## λ-MnO2
r2SCAN+U (on a learned potential's structures, which DFT didn't relax again where its forces were small, with any size correction from that potential's own relaxations) results
migration energy Em for 3D diffusion of H_i: 1.69 eV

## MgV4O10 in P-1
r2SCAN+U (on a learned potential's structures, which DFT didn't relax again where its forces were small, with any size correction from that potential's own relaxations) results
migration energy Em for 3D diffusion of H_i: 1.02 eV